Computed values

Within DFT-PBEsol, tetragonal TaRu5Si4 in P4/mmm, no. 123 (+1.5% (110) biaxial strain, out-of-plane dimension fixed) (remark: doubtful) is found to have a strain-induced change in total energy of 10.92 meV atom⁻¹.
Within r²SCAN+SOC, trigonal TiSi4TaC6 in P3m1, no. 156 (+2.4% (10-10) biaxial strain, out-of-plane dimension fixed) is found to have a strain-induced change in total energy of 20.19 meV atom⁻¹ and an average in-plane normal stress (+ tensile, − compressive) of 11.21 GPa.
orthorhombic MgCu2SiSe4 in Pmn21, no. 31 (+2.25% shear deformation between [010] and [100]) was studied in DFT-PBEsol, where its strain-induced change in total energy equals 0.737 meV atom⁻¹ and its tangential stress equals 0.486 GPa.
rock-salt lead monoselenide (-3.6% [111] uniaxial strain) was studied in PET-OMAD-S (machine-learned potential), where its strain-induced change in total energy equals 3.119 meV atom⁻¹ and its uniaxial stress (tension positive) equals -0.942 GPa.
Within SevenNet-0 (machine-learned potential), CuPt-ordered GaAlAs2 in R3m (-1.5% biaxial strain in the (0001) plane) is found to have a strain-induced change in total energy of 4.237 meV atom⁻¹ and an average in-plane normal stress (+ tensile, − compressive) of -1.950 GPa.
Within DFT (r2SCAN), tetragonal BeZn3Te4 in P-4m2, no. 115 (+2.4% equibiaxial strain in (100)) is found to have a strain-induced change in total energy of 10.08 meV atom⁻¹ and an average in-plane normal stress (+ tensile, − compressive) of 2.426 GPa.
Within MACE-MPA-0 (machine-learned potential), cubic Sr6ZrO8 in Fm-3m, no. 225 (+4.5% strain along [111], no Poisson relaxation) is found to have a strain-induced change in total energy of 15.66 meV atom⁻¹ and a uniaxial stress (tension positive) of 6.076 GPa.
trigonal MgHg2Zn3Te6 in P3m1, no. 156 (-2.4% [0001] uniaxial strain) was studied in vdW-DF3-opt1, where its strain-induced change in total energy equals 4.051 meV atom⁻¹ and its uniaxial stress (tension positive) equals -1.611 GPa.
orthorhombic Zr2NbCo2 in Immm, no. 71 (+3.6% equibiaxial strain in (001)) was studied in MACE-MPA-0 (machine-learned potential), where its strain-induced change in total energy equals 30.56 meV atom⁻¹ and its average in-plane normal stress (+ tensile, − compressive) equals 7.436 GPa.
Within MEAM (force field), rock-salt columbium carbide (+1.5% [111] uniaxial strain) is found to have a strain-induced change in total energy of 3.685 meV atom⁻¹ and a uniaxial stress (tension positive) of 6.679 GPa.
Within r²SCAN+D3(BJ), monoclinic ordered Hf0.5Zr0.5S2 in P2/m, no. 10 (-2.4% equibiaxial strain in (001)) is found to have a strain-induced change in total energy of 8.865 meV atom⁻¹ and an average in-plane normal stress (+ tensile, − compressive) of -2.680 GPa.
AgHg2GaS4 in I-42m (+2% biaxial strain in the (001) plane, other dimensions held) was studied in PET-OMat-S (machine-learned potential), where its strain-induced change in total energy equals 6.711 meV atom⁻¹ and its average in-plane normal stress (+ tensile, − compressive) equals 2.102 GPa.
Within MACE-MPA-0 (machine-learned potential), CrIr3 in Pm-3m (+3% uniaxial strain along [111], other dimensions held) is found to have a strain-induced change in total energy of 24.56 meV atom⁻¹ and a uniaxial stress (tension positive) of 17.76 GPa.
MgAs2O6 in P-31m (-2.4% uniaxial strain along [11-20]) was studied in DFT (LDA), where its strain-induced change in total energy equals 5.188 meV atom⁻¹ and its uniaxial stress (tension positive) equals -6.848 GPa.
Within DFT (r2SCAN), hexagonal aluminium antimonide in P63/mmc, no. 194 (+1% equibiaxial strain in (0001)) (remark: doubtful) is found to have a strain-induced change in total energy of 0.973 meV atom⁻¹.
Within DFT (r2SCAN), tetragonal Cs2ThBr5I in I4mm, no. 107 (+1.6% [100] uniaxial strain) is found to have a strain-induced change in total energy of 0.417 meV atom⁻¹ and a uniaxial stress (tension positive) of 0.189 GPa.
Within r²SCAN+SOC, KNaBa2Br6 in R3 (-0.75% biaxial strain in the (0001) plane) is found to have a strain-induced change in total energy of 0.296 meV atom⁻¹ and an average in-plane normal stress (+ tensile, − compressive) of -0.159 GPa.
Within PET-OMat-S (machine-learned potential), trigonal Be3Hg2ZnS6 in P3m1, no. 156 (-2.4% equibiaxial strain in (0001)) is found to have a strain-induced change in total energy of 8.470 meV atom⁻¹ and an average in-plane normal stress (+ tensile, − compressive) of -2.958 GPa.
rhombohedral ordered Mg0.75Zn0.25O in R-3m, no. 166 (-0.8% [1-100] uniaxial strain) was studied in DFT (r2SCAN), where its strain-induced change in total energy equals 0.619 meV atom⁻¹ and its uniaxial stress (tension positive) equals -2.460 GPa.
Within DFT (LDA), In3Al3NP5 in P3m1 (+0.5% uniaxial strain along [1-100]) is found to have a strain-induced change in total energy of 0.133 meV atom⁻¹ and a uniaxial stress (tension positive) of 0.476 GPa.
Within PET-OMat-S (machine-learned potential), wurtzite beryllium selenide (-1.5% equibiaxial strain in (11-20)) is found to have a strain-induced change in total energy of 4.366 meV atom⁻¹ and an average in-plane normal stress (+ tensile, − compressive) of -2.678 GPa.
monoclinic Ge5C in P21, no. 4 (+4.5% [010] uniaxial strain) was studied in HISS (remark: doubtful: it relaxed to a cell whose proportions differ from the given one's by over 8%), where its strain-induced change in total energy equals 10.43 meV atom⁻¹ and its uniaxial stress (tension positive) equals 4.530 GPa.
ScNbO4 in Cmc21 (+2.4% biaxial strain in the (001) plane, other dimensions held) was studied in PET-MAD-S 1.6 (machine-learned potential), where its strain-induced change in total energy equals 13.35 meV atom⁻¹ and its average in-plane normal stress (+ tensile, − compressive) equals 6.611 GPa.
B3 beryllium telluride (-0.75% [001] uniaxial strain) was studied in MACE-MPA-0 (machine-learned potential), where its strain-induced change in total energy equals 0.258 meV atom⁻¹ and its uniaxial stress (tension positive) equals -0.469 GPa.